First-principles data

crystal & symmetry & theory & r²SCANh bandgap Eg [eV] & minimum direct gap minus fundamental gap from r2SCANh [eV] \\
\hline
TlCr3S5 & C2/m & r2SCANh & 1.56 & 0.34 \\
Lu2MnSe4 & Fd-3m & r2SCANh & 2.26 & 0.00 \\